Computed values

r²SCAN predicts that AlRhO3 (P63/mmc) has an ε_∞ (r2SCAN) of 5.81. HSE06 predicts that C18H5 (P2/m) (carriers: holes) has a HSE06 intralayer hole mass anisotropy ratio (heaviest/lightest direction) of 453.1 and a minimum effective mass of holes over directions in the layer plane at the HSE06 level of 0.11 m₀. DD-r²SCANH with spin-orbit coupling gives InGa3O6 (Cm) a minimum direct energy gap less the fundamental gap with the dielectric-dependent hybrid DD-r²SCANH of 0.28 eV. r²SCAN+D4 gives Pt3Te (I4/mmm) a shear modulus of 41 GPa and a Young's modulus of 103 GPa. HSE06 gives Rb2As3 (Fddd) a calculated electronic band gap of 1.31 eV. r²SCAN gives Zr6PtPb (Pm-3) an ω_log (r2SCAN) of 13.5 meV, a clean-limit London penetration depth (r2SCAN) of 83 nm, a coherence length ξ of the defect-free superconductor of 36 nm, a superconducting gap variation over the Fermi surface (r2SCAN) of 28 % and a λ⟨ω²⟩ (r2SCAN) of 195 meV². r²SCAN gives CaMo3Tc3Ge6 (P6mm) (remark: the magnetic order is undecided) a maximum on-site magnetic moment of 0.67 μB, a spontaneous magnetization of 0.12 T, a magnitude of the spin polarisation of the Fermi-level density of states of 11 % and an energy gain of the FM state over the most stable alternative spin configuration of -0.1 meV per magnetic atom. r²SCAN+rVV10 gives the Se2S (110) surface (C2) a surface energy of 0.18 J/m2. Boltzmann equation in PET-MAD, on a structure that the potential relaxed and DFT didn't gives YScNi2Sb2 (P-4m2) (temperature: 300) a relative coherence contribution to the lattice thermal conductivity at 300 K (BTE, machine-learned potential) of 1.60 %, a relative contribution of four-phonon processes to the scattering of heat-carrying modes at 300 K, from the Boltzmann transport equation with a machine-learned potential of 6.5 %, a mean free path above which phonons carry half of the heat at 300 K (Boltzmann transport, machine-learned potential) of 22.6 nm, a phonon thermal conductivity along a at 300 K from the BTE with MLIP force constants of 7.38 W/(m K), a b-axis lattice thermal conductivity at 300 K (machine-learned interatomic potential, phonon BTE) of 7.38 W/(m K) and a MLIP-based BTE lattice thermal conductivity along c at 300 K of 6.28 W/(m K). r²SCAN gives La2AcTaNb2O12 (Cmc21) a ΔE_f of -3.44 eV per atom. r²SCAN+U predicts that AlCrV2O8 (C2/m) has a lowest zone-centre optical mode frequency of 178 cm⁻¹. r²SCAN+U predicts that Pr2NpO4Se (R-3m) has a mass density of 7.85 g/cc and an energy relative to competing phases of 24 meV atom⁻¹. r²SCAN gives the Li2Ti3Pd2AuIn3 (011) surface (Imm2) (remark: may be polar) a surface energy of 1.38 J/m2. r²SCAN predicts that Ag2ZnSnTe4 (I-4) has a ΔE_f of -0.28 eV per atom. r²SCAN gives the Ba2Sn (0001) surface (P63/mmc) a surface energy of 0.53 J/m2. DD-r²SCANH with spin-orbit coupling predicts that Cs2(NO3)Cl (Pnma) has a calculated electronic band gap of 7.64 eV. r²SCAN predicts that Ta11CoSi4 (P-1) has a bulk modulus B_0 of 209 GPa. r²SCAN predicts that Ni3IrZn4 (P4/mmm) has a cell volume per atom of 12.1 Å3/atom. r²SCAN+U gives Mn2HF3 (Cmcm) a cell volume per atom of 12.4 Å3/atom. r²SCAN gives the GeSb4SiO7(BO3)2 (1-10) surface (P1) a surface energy of 0.25 J/m2. r²SCAN predicts that KHf2Zr4As3Te6 (Amm2) has a mass density of 5.90 g/cc, an energy relative to competing phases of 42 meV atom⁻¹, a cohesive energy of 4.83 eV per atom and an electronic DOS g(E_F) of 0.29 per eV per atom. HSE06+D3 gives Hg2AsI (I-42d) a cell volume per atom of 33.0 Å3/atom. r²SCAN gives the Zr3TiPt2N (110) surface (Fd-3m) a surface energy of 2.27 J/m2. r²SCAN gives YHfN2 (Fd-3m) a mass density of 9.54 g/cc, an energy relative to competing phases of -15 meV atom⁻¹ and an electronic DOS g(E_F) of 0.20 per eV per atom.